1. Cd3Hg2S4Te (Imm2): PET-OMat-S (machine-learned potential) formation energy -0.40 eV per atom
2. Cd2Zn3S2Se3 (Imm2): r²SCAN+SOC (remark: doubtful: it includes the strain energy of another functional's geometry) formation energy -0.84 eV per atom
3. Ti2Pd2GaSb (I-42d): HSE06 hybrid DFT (remark: doubtful: it includes the strain energy of another functional's geometry) formation energy -0.73 eV per atom
4. niobium vanadium carbide (NbV2C) (Cmcm): vdW-DF3-opt1 (remark: doubtful: it includes the strain energy of another functional's geometry) formation energy -0.42 eV per atom
5. LuSc5Ru4Al2 (I4/mmm): PET-OMAD-S (machine-learned potential) formation energy -0.55 eV per atom
6. BaEuH2Cl2 (Imma): PET-OMat-S (machine-learned potential) formation energy -1.63 eV per atom
7. yttrium niobium carbide (Y2Nb3C4) (C2/m): HSE06 hybrid DFT (remark: doubtful: it includes the strain energy of another functional's geometry) formation energy -0.65 eV per atom
8. W5GeSi9 (I4mm): r2SCAN meta-GGA formation energy -0.26 eV per atom
9. Y-Ag-Al compound YAg2Al (Fm-3m): r²SCAN+rVV10 (remark: doubtful: it includes the strain energy of another functional's geometry) formation energy -0.35 eV per atom
10. indium aluminum phosphide (InAl4P5) (I-4): PET-OMat-S (machine-learned potential) formation energy -0.55 eV per atom
11. zirconium palladium indium antimonide (Zr2Pd2InSb) (I-42d): PET-OMAD-S (machine-learned potential) formation energy -0.74 eV per atom
12. Ni-Au-In-Co compound Ni10Au2In3Co (Pmmm): HSE06 hybrid DFT (remark: doubtful: it includes the strain energy of another functional's geometry) formation energy -0.08 eV per atom
13. scandium palladium germanide (Sc2Pd2Ge) (C2/c): r²SCAN+D3(BJ)+SOC (remark: doubtful: it includes the strain energy of another functional's geometry) formation energy -0.94 eV per atom
14. Cs2SeO3 (P-3m1): SevenNet-l3i5 (machine-learned potential) formation energy -1.46 eV per atom
15. CdHgSeTe (Pmc2_1): DFT-LDA (remark: doubtful: it includes the strain energy of another functional's geometry) formation energy -0.28 eV per atom
16. barium platinum silicide (Ba2PtSi) (R3m): DFT (PBEsol) formation energy -0.70 eV per atom
17. MgRhCuSn (F-43m): SevenNet-l3i5 (machine-learned potential) formation energy -0.35 eV per atom
18. Fe-Ga compound Fe5Ga (C2/m): DFT (PBEsol) formation energy -0.09 eV per atom
19. titanium platinum nickel germanide (Ti4Pt3NiGe4) (P-4m2): MACE-MPA-0 (machine-learned potential) formation energy -0.79 eV per atom
20. Hf8AlGaGe2B4 (Imm2): PET-OMat-S (machine-learned potential) formation energy -0.51 eV per atom
21. Sn3SbBi3 (P-1): SCAN (remark: doubtful: it includes the strain energy of another functional's geometry) formation energy 0.06 eV per atom
22. hafnium indium nitride (Hf4InN) (P2/m): vdW-DF-cx (remark: doubtful: it includes the strain energy of another functional's geometry) formation energy -0.75 eV per atom
23. hafnium ruthenium germanide (Hf2RuGe2) (P4/mbm): HSE06 hybrid DFT (remark: doubtful: it includes the strain energy of another functional's geometry) formation energy -0.81 eV per atom
24. Ni-Au-In compound Ni4Au3In3 (P2/m): MACE-MPA-0 (machine-learned potential) formation energy -0.08 eV per atom